compound; symmetry; theory; opposite-spin valence band edge below the VBM [eV]; opposite-spin conduction band edge above the CBM [eV]
BiMn3O8; P4332; r2SCAN+U; 0.18; 1.76
Rb3Ac2USe6; C2/m; r2SCAN+rVV10; 2.24; 0.14
Cs3CeY2Te6; C2/m; r2SCAN+rVV10; 0.69; 0.05
C14H8CuF4N4O4; P-1; r2SCAN+rVV10; 0.34; 1.23
SrEuSi2N4; I-4; r2SCAN; 2.13; 0.48
NaGdP2S6; P-1; r2SCAN; 0.02; 0.26
K4(O2)6Br; Im-3; r2SCAN; 0.01; 0.09
Rb8CmO6; P-1; r2SCAN+rVV10; 0.57; 0.88
AgAl4Se7; Pmn21; r2SCAN+rVV10; 0.02; 2.78
La7VO7Se5; Cmcm; r2SCAN; 0.41; 0.81
CsSrCrO4; P21/m; r2SCAN+U; 2.47; 0.80
Ni(IO3)2·4H2O; P21/c; r2SCAN+rVV10; 0.14; 0.21
Fr2CuCr4O14·2H2O; P-1; r2SCAN+U; 0.05; 0.35
Cu3Co3Te2O16; P1; r2SCAN+U; 0.02; 0.03
Co2(OH)3Cl; C2/m; r2SCAN+U; 0.40; 0.01
C20H16CoN6O10; P-1; r2SCAN+rVV10; 0.58; 0.14
Ti2OF5; P3221; r2SCAN+U; 3.76; 0.45
Ti3SeCl7; P3; r2SCAN+U+rVV10; 1.24; 0.36
NH4AmHP3O10; P-1; r2SCAN+rVV10; 2.15; 2.58
RbYbP4O12; P21/c; r2SCAN; 0.21; 5.11
AcInPuO6; P-31c; r2SCAN+U; 0.66; 0.76
Ba5Fe3W2O15; C2/m; r2SCAN+U; 0.86; 1.15
KYb3F10; Fm-3m; r2SCAN; 0.96; 5.22
cesium hexachloroosmate(IV); Fm-3m; r2SCAN+rVV10; 0.48; 1.56
Cs2Np3O8(SeO3)2; P-1; r2SCAN+U; 0.00; 0.13
Rb2AgU2S6; C2/m; r2SCAN+rVV10; 1.08; 0.96
C32H32CuN2O10; P-1; r2SCAN+rVV10; 0.57; 0.03
Rb4LaNp3Se8; R-3m; r2SCAN+rVV10; 1.55; 0.35
C10H12Br4CoN2; P-1; r2SCAN+rVV10; 0.62; 0.03
Ce2SCl4; C2/c; r2SCAN+U; 1.00; 0.73
Rb2PuCl6; Cmc21; r2SCAN+U; 0.43; 1.08
NaCa2PuBr8; P2/m; r2SCAN+U; 0.56; 1.72